Calculated properties

BaSr2S3 in Immm by r2SCAN meta-GGA → CBM effective mass 0.51 mₑ
SrGaAlS4 in P4/nbm, No. 125 by GGA-PBEsol → CBM effective mass 0.38 mₑ
Li2AgPSeS3 in Cm, No. 8 by r2SCAN meta-GGA (remark: doubtful) → CBM effective mass 0.62 mₑ
In6AsP3Sb2 in P1, No. 1 by r2SCAN meta-GGA (remark: doubtful: the gap is so narrow that the bands may be inverted) → CBM effective mass 0.03 mₑ
ordered In0.5Ga0.25Al0.25Sb in Amm2, No. 38 by r2SCAN meta-GGA (remark: doubtful: the gap is so narrow that the bands may be inverted) → CBM effective mass 0.03 mₑ
BaSrBiVO6 in R3, No. 146 by r2SCAN meta-GGA (remark: doubtful) → CBM effective mass 4.15 mₑ
BaYSe2F in P4/mmm, No. 123 by rMGGAC → CBM effective mass 0.37 mₑ
BeHg3S4 in P-43m, No. 215 by GLLB-SC → CBM effective mass 0.13 mₑ